Q: What does rev-vdW-DF2 give for HgGeS (P3m1, no. 156)?
A: The formation energy is -0.21 eV/atom.

Task: estimate the r2SCAN result for NaLi$_{5}$O$_{6}$ (R32, no. 155).
Answer: formation energy -1.45 eV/atom